Simulation summary

* reduced-density amorphous InGaZnO₄ (ρ = 5.24 g cm⁻³), In atom (neighbours O at 2.01, 2.06, 2.06 and 2.15 Å; nearest metal Zn at 3.00 Å; 5.1 Å from the defect) at an O vacancy (charge +1; the missing O was bonded to 2 Ga and 2 Zn; nearest metals Ga at 1.7 Å, Ga at 1.9 Å, Zn at 2.5 Å, Zn at 3.3 Å and Zn at 3.7 Å): r2SCAN meta-GGA (remark: not checked against measurements; a learned potential made the glass; this method's Ga and In couplings were 30 to 70% too small in two measured radicals; the isotropic part lacks core polarization; this form is never the stable one in HSE06) isotropic hyperfine interaction with the indium-115 nucleus 164 MHz, smallest-magnitude eigenvalue of the In-115 hyperfine matrix 157 MHz, ¹¹⁵In A-tensor principal value (middle by absolute value) 158 MHz, largest-magnitude eigenvalue of the In-115 hyperfine matrix 175 MHz